Calculated properties

At the r2SCAN level, NbCoC2 (P4/mmm) shows a bulk modulus of 290 GPa.
At the HSE06 level, a neutral Sb interstitial in In4Ga2As3Sb3 (P3m1, no. 156) (supercell size: 36 atoms) shows a theoretical widest gap near the Fermi level of 0.379 eV and a theoretical gap between filled and empty levels of 0.000 eV.
According to r2SCAN, the neutral Co vacancy (site 1 of 2) in MgCo6Zn6 (Immm, no. 71) (26-atom cell, chemical potentials of the pure elements) has a formation energy of 1.5 eV.
According to PBEsol, the (0 0 1) facet of FrVTe2 (C2/c, no. 15) (11.3-Å-thick slab) has a net magnetic moment of 0.4 μB/atom.
At the HSE06 level, the (1 1 0) facet of Ir3Pt (P4/mmm, no. 123) (9.6-Å-thick slab) shows a work function of 5.7 eV.
According to EAM (force field), TaPtCu4 (F-43m) has a bulk modulus of 183 GPa.
At the r²SCAN+rVV10 level, the (0001) facet of ScFe6Ge4 (R-3m, no. 166) (13.1-Å-thick slab) (remark: not the ground state) shows a net magnetic moment of 1.4 μB/atom.
At the r²SCAN+SOC level, the (1 0 0) facet of ZrIn3 (I4/mmm, no. 139) (6.3-Å-thick slab) shows a work function of 4.1 eV.
At the r2SCAN level, Nb4Mo5 (P-3m1, no. 164) shows a lattice constant a of 4.530 Å and a lattice constant c of 8.393 Å.
According to SCAN+rVV10, the (1 0 0) facet of Rh3Sn4 (C2/m, no. 12) (6.3-Å-thick slab) has a theoretical band gap of 0.0 eV.
According to HSE06, N at the O position (site 2 of 2) in a sheet of MoO2Cl2 (12.5% N doping) has an ionization energy of 8.7 eV.
At the HISS level, the (0 1 0) facet of Mg3RhGa2 (Immm, no. 71) (8.8-Å-thick slab) shows a density of states within about 0.2 eV of the Fermi level of 0.340 states/eV per atom.
At the PET-OMAD-S (machine-learned potential) level, the (0 1 0) facet of SrScCuTe3 (P2_1/m, no. 11) (8.4-Å-thick slab) shows a surface energy of 0.5 J/m2.
According to PBEsol, Fr2SbAs2 (C2/m, no. 12) has a mean electron effective mass of 0.42 m_e.
At the HSE06 level, the (0 1 0) facet of Ir5RhAl6 (Cmmm, no. 65) (12.7-Å-thick slab) shows a density of states within about 0.2 eV of the Fermi level of 0.226 states/eV per atom.
According to PBEsol, Hg at the Zn position in ordered Cd0.5Zn0.5Te (P3m1, no. 156) (on 1 of 9 sublattice sites) has a substitution energy of 0.5 eV.